Computed values

We ran PBE0-D3(BJ)//ωB97X-D3(BJ) on gaseous Ir(SiH3)(CO)2 (name: dicarbonyl(silyl)iridium) (remark: not checked against measurements) and found that its first vertical ionization energy is 8.49 eV, its IP_ad is 8.02 eV, its vertical electron affinity is 1.65 eV, its EA_adiab is 1.95 eV and its E(neutral) − E(anion) at the anion's equilibrium geometry is 2.14 eV.
We ran r²SCAN-D4//ωB97X-D3(BJ) on gaseous GeH3(NiPr2) (name: (diisopropylamino)germane) (remark: not checked against measurements) and found that its first vertical ionization energy is 7.48 eV and its IP_ad is 7.09 eV.
When gaseous HfCp(NMe2) (name: (cyclopentadienyl)(dimethylamido)hafnium) is calculated with PBE0-D3(BJ)//ωB97X-D3(BJ) (remark: not checked against measurements), the first vertical ionization energy is 6.03 eV, the IE_ad (rearranged cation structure) is 5.34 eV, the vertical electron affinity is 0.27 eV, the EA_adiab is 0.33 eV and the E(neutral) − E(anion) at the anion's equilibrium geometry is 0.34 eV.
We ran PBE0-D3(BJ)//ωB97X-D3(BJ) on gaseous GaMe2(OtBu) (name: (tert-butoxo)dimethylgallium) (remark: not checked against measurements) and found that its first vertical ionization energy is 9.00 eV and its IP_ad is 8.31 eV.
We ran PBE0-D3(BJ)//ωB97X-D3(BJ) on gaseous Si3H8 (name: trisilane) and found that its first vertical ionization energy is 9.84 eV and its IP_ad is 9.03 eV.
When gaseous Hf(SiCl3)Cl3 (name: trichloro(trichlorosilyl)hafnium) is calculated with PBE0-D3(BJ)//ωB97X-D3(BJ) (remark: not checked against measurements), the first vertical ionization energy is 9.71 eV, the IE_ad (rearranged cation structure) is 8.56 eV, the vertical electron affinity is 1.59 eV, the EA_adiab is 1.97 eV and the E(neutral) − E(anion) at the anion's equilibrium geometry is 2.60 eV.
We ran ωB97M-V//ωB97X-D3(BJ) on gaseous Si(OMe)3(OCH2CF3) (name: trimethoxy(2,2,2-trifluoroethoxy)silane) (remark: not checked against measurements) and found that its first vertical ionization energy is 10.69 eV and its IP_ad is 9.75 eV.
We ran r²SCAN-D4//ωB97X-D3(BJ) on gaseous MeNO2 (name: nitromethane) (remark: this method's mean absolute error is over its lab check's limit) and found that its first vertical ionization energy is 11.17 eV and its EA_adiab is 0.26 eV.